DFT results

[DFT (LDA)] rock-salt CsF (space group Fm-3m), (110)-oriented surface, 8.4 Å thick film (remark: doubtful: it includes the strain energy of another functional's geometry): surface energy = 0.3 J m-2
[PW91] Hf2ZrAl (space group Pmm2), tantalum at the hafnium position (next to 4 Al, 6 Hf and 2 Zr), 1/16 substitution: electronic density of states near the Fermi level (within about 0.4 eV) = 0.919 states/eV per atom
[DFT-PBE] KCd13 (space group Fm-3c), aluminum at the cadmium position (12-fold site), 1/26 substitution (remark: doubtful: it includes the strain energy of another functional's geometry): energy of substitution = 0.2 eV
[DFT-PBEsol] InSb: cell parameter a = 6.526 Å; vs experiment: a = 6.479 Å (cubic)
[DFT-PBE] In2CTe (space group R3m), arsenic at the carbon position, 1/7 substitution: calculated electronic gap between occupied and empty levels = 0.000 eV
[DFT-HSE06] Sn2PtSSe5 (space group Cm), 2D form, 1L nanosheet (remark: doubtful): EA = 4.4 eV
[AM05] Be24HfMn (space group C2/m), neutral Be vacancy (site 3 of 10), 26-atom cell: electronic density of states near the Fermi level (within about 0.4 eV) = 0.231 states/eV per atom, spin polarisation of the electronic states near the Fermi level = -0.53 %, net spin magnetic moment per cell = 2.075 μ_B, maximum site-projected spin moment = 2.218 μ_B
[DFT-PBEsol] CdSnP2 (space group P3m1): electronic density of states near the Fermi level (within about 0.2 eV) = 0.168 states/eV per atom, average electron speed at the Fermi level = 2.993 10⁵ m/s
[AM05] Na3AgIn2 (space group Fd-3m) (remark: doubtful): electronic density of states near the Fermi level (within about 0.4 eV) = 0.340 states/eV per atom
[DFT-PBE] CdIn2Se4 (space group I-42m), (101) surface, 10.4 Å film: ionisation energy = 5.5 eV
[DFT-PBEsol] InGaN2 (space group R3m), (11-20)-oriented surface, 5.0 Å thick film: average distance from each atom to its closest neighbor = 1.933 Å, distance between the top and bottom atomic planes of the slab = 3.659 Å, smallest interatomic separation = 1.852 Å
[DFT (LDA)] Al2AsP (space group P3m1), cadmium at the aluminum position (site 5 of 6), 1/18 substitution: energy of substitution = 1.6 eV